Ag<sub>3</sub>Ca<sub>3</sub>As<sub>2</sub>P (P-62m)
functional: MACE-MPA-0+D3(BJ) (machine-learned potential)
Debye temperature (elastic): 331.5 K

ZrSe (Cmcm)
functional: DFT-PBEsol
Debye temperature (elastic): 408.4 K

Y<sub>2</sub>RbCsSe<sub>4</sub> (P-6m2)
functional: DFT-PBEsol
Debye temperature (elastic): 231.6 K

ZnRu<sub>2</sub>W (P4/mmm)
functional: DFT-PBEsol
Debye temperature (elastic): 366.8 K

Th<sub>2</sub>NSbO (I-4m2)
functional: DFT-PBEsol
Debye temperature (elastic): 270.3 K

La<sub>6</sub>NSe<sub>3</sub>S<sub>2</sub> (C2/m)
functional: DFT-PBEsol
Debye temperature (elastic): 299.5 K

Ga<sub>2</sub>AlRu<sub>12</sub> (I4/m)
functional: PET-OMat-S (machine-learned potential)
Debye temperature (elastic): 398.3 K

GaIn<sub>5</sub>P<sub>6</sub> (C2)
functional: SevenNet-0 (machine-learned potential)
Debye temperature (elastic): 281.4 K

Au<sub>4</sub>RbCs<sub>3</sub>O<sub>4</sub> (Imm2)
functional: hybrid DFT (HSE06)
Debye temperature (elastic): 132.7 K

PdZr<sub>2</sub>Si<sub>2</sub> (Immm)
functional: DFT-PBEsol
Debye temperature (elastic): 489.9 K

AgAu3Sn (C2/c)
functional: DFT-PBEsol
Debye temperature (elastic): 156.0 K

NiPt<sub>2</sub>Y<sub>3</sub> (P2<sub>1</sub>/m)
functional: DFT-PBEsol
Debye temperature (elastic): 221.5 K

Ti5CuNi2 (I4/mmm)
functional: DFT-PBEsol
Debye temperature (elastic): 293.2 K

Ta<sub>4</sub>HfSb<sub>4</sub> (I4/m)
functional: PET-MAD-S 1.6 (machine-learned potential)
Debye temperature (elastic): 267.9 K

Au<sub>2</sub>Nb (Cmmm)
functional: DFT (r2SCAN)
Debye temperature (elastic): 275.7 K

Cu2Au3Sn (P1)
functional: PET-OMAD-S (machine-learned potential)
Debye temperature (elastic): 150.8 K

AgK<sub>2</sub>Fr<sub>3</sub>SbP (R3m)
functional: DFT (r2SCAN)
Debye temperature (elastic): 116.7 K

InAlCuAgTe<sub>4</sub> (I-4)
functional: PET-OMat-S (machine-learned potential)
Debye temperature (elastic): 185.3 K

In<sub>3</sub>AuCo<sub>2</sub>Ni<sub>4</sub> (Pm)
functional: MACE-MPA-0 (machine-learned potential)
Debye temperature (elastic): 226.5 K

Al<sub>3</sub>LaS<sub>6</sub> (R3)
functional: DFT (r2SCAN)
Debye temperature (elastic): 372.1 K

Al<sub>2</sub>In<sub>2</sub>AsSb<sub>3</sub> (P1)
functional: PET-OMAD-S+D3(BJ) (machine-learned potential)
Debye temperature (elastic): 230.8 K

Ta4NbPt (Amm2)
functional: MACE-MPA-0 (machine-learned potential)
Debye temperature (elastic): 262.4 K

TiSi<sub>3</sub>O<sub>8</sub> (Immm)
functional: DFT-PBEsol
Debye temperature (elastic): 1025 K

Ge<sub>6</sub>TeSe<sub>3</sub>S<sub>2</sub> (P1)
functional: PET-MAD-S 1.6 (machine-learned potential)
remark: doubtful: it relaxed to a cell whose proportions differ from the given one's by over 8%
Debye temperature (elastic): 199.1 K

ordered PtSe<sub>0.5</sub>S<sub>0.5</sub> (P4/mmm)
functional: SevenNet-l3i5 (machine-learned potential)
Debye temperature (elastic): 208.3 K

Rh<sub>2</sub>Y<sub>5</sub>O<sub>12</sub> (C2/m)
functional: SevenNet-0 (machine-learned potential)
Debye temperature (elastic): 427.6 K

NiPd<sub>2</sub>Te<sub>4</sub> (C2/m)
functional: DFT-PBEsol
Debye temperature (elastic): 223.3 K

HgNaCsTe<sub>2</sub> (I-4m2)
functional: DFT-PBEsol
Debye temperature (elastic): 134.7 K

Al<sub>4</sub>Sc<sub>3</sub>YO<sub>12</sub> (Pm)
functional: hybrid DFT (HSE06)
Debye temperature (elastic): 824.9 K

Ir<sub>2</sub>Ti<sub>2</sub>SiGe (P-6m2)
functional: hybrid DFT (HSE06)
Debye temperature (elastic): 395.6 K

Mo<sub>4</sub>WTi<sub>5</sub>Ta<sub>2</sub> (I4/mmm)
functional: EAM (force field)
Debye temperature (elastic): 368.4 K

Cu2ZrS3 (C2/m)
functional: DFT-PBEsol
Debye temperature (elastic): 283.0 K